Calculated properties

r2SCAN+rVV10 run on free-standing slab model of the anatase (I41/amd) TiO₂ (112) surface containing 6 cation layers, surface loading of 4 H₂O for every 29 Å² of each face (remark: not checked against measurements) finished: surface stress along the 5.34 Å cell edge (tensile positive) = 0.43 N/m, diagonal component of the surface stress tensor perpendicular to the 5.34 Å lattice vector (tension taken as positive) = 0.46 N/m, absolute value of the shear surface stress τ_xy with x parallel to the 5.34 Å lattice vector = 0.00 N/m